Calculations on Cu2Si2Sm (space group I4/mmm) with DFT (PBEsol) (remark: 4f moments left out) yield a net moment of 0.00 μB per atom.
With r2SCAN+rVV10, we obtain for AlBaGeSr (space group P3m1) a net moment of 0.00 μB per atom.
Calculations on the negatively charged NV center in diamond with back-site silicon and isotopic abundances of 2% ¹³C and 2.5% ²⁹Si with VASP (PBE) and PyCCE yield a nuclear memories per centre of 0.588, a Ramsey time T2* of 1.40 µs and a Hahn-echo time T2 of 0.507 ms.
With DFT (PBE), we obtain for Ac2AgAu (space group Fm-3m) an energy of formation of -0.53 eV per atom.
Calculations on HgO8PtV2 (space group C2/m) with DFT (r2SCAN) yield an energy of formation of -1.69 eV per atom.
Calculations on CLa4O4 (space group R-3m) with DFT (r2SCAN) yield a net moment of 0.00 μB per atom.
With DFT (r2SCAN), we obtain for GeLaRu (space group Cmcm) a volume of 22.2 Å³ per atom.
Calculations on matlockite (PbClF) (space group P4/nmm) with DD-r2SCANH with spin-orbit coupling yield an excess of the least direct gap over the band gap by DD-r2SCANH of 0.08 eV.